- Ce2PtRh5B2 (I4/mmm, No. 139): SevenNet-0 (machine-learned potential) formation energy -0.8 eV per atom
- Ta8Rh(100) (I4/mmm, No. 139), film thickness 9.7 Å: LDA (remark: doubtful: it includes the strain energy of another functional's geometry) surface energy 3.6 J/m²
- CoCu7(010) (P21/m, No. 11), film thickness 3.7 Å: HSE06 (remark: doubtful: the result may have an error that comes from the set-up or the analysis) largest spin moment on one atom 2.188 μB
- LaIrPdSb2 (Cmme, No. 67): mBEEF (remark: doubtful: the k-mesh, or the interpolation on it, may be too coarse) density of states within about 0.4 eV of the Fermi level 0.424 states/eV per atom